La2RuIr3 (#194); PET-OMat-S (machine-learned potential) (remark: without LO-TO splitting); top optical phonon: 214 cm⁻¹
IrRh4In5 (#123); DFT-PBEsol (remark: without LO-TO splitting); top optical phonon: 195 cm⁻¹
SrCaAuZn (Amm2); PET-OMAD-S (machine-learned potential) (remark: without LO-TO splitting); top optical phonon: 164 cm⁻¹
MgMnF4 (#15); PET-OMat-S (machine-learned potential) (remark: without LO-TO splitting); top optical phonon: 462 cm⁻¹
MgPtPd4 (#65); DFT-PBEsol (remark: without LO-TO splitting); top optical phonon: 280 cm⁻¹
Pd6SnTe2 (#189); DFT-PBEsol (remark: without LO-TO splitting); top optical phonon: 188 cm⁻¹
In2AlPSb2 (#119); PET-OMat-S (machine-learned potential) (remark: without LO-TO splitting); top optical phonon: 313 cm⁻¹
BaHfAs2 (#166); DFT-PBEsol (remark: without LO-TO splitting); top optical phonon: 195 cm⁻¹
Cd3HgZnS5 (#160); Stillinger-Weber (force field) (remark: without LO-TO splitting); top optical phonon: 441 cm⁻¹
Ti5FeN6 (C2/m); DFT-PBEsol (remark: not the ground state; without LO-TO splitting); top optical phonon: 620 cm⁻¹
Co3Zn (#166); DFT (r2SCAN) (remark: without LO-TO splitting); top optical phonon: 287 cm⁻¹
ordered In0.4Al0.6As (#8); DFT-PBEsol (remark: without LO-TO splitting); top optical phonon: 354 cm⁻¹
Sc3Ag2Ga4 (#12); DFT-PBEsol (remark: without LO-TO splitting); top optical phonon: 242 cm⁻¹
CaScZnGa (#216); DFT-PBEsol (remark: without LO-TO splitting); top optical phonon: 224 cm⁻¹
FeCo6Ga3 (#11); DFT-PBEsol (remark: without LO-TO splitting); top optical phonon: 296 cm⁻¹
SrIrPdGa2 (P4/nmm); DFT-PBEsol (remark: without LO-TO splitting); top optical phonon: 223 cm⁻¹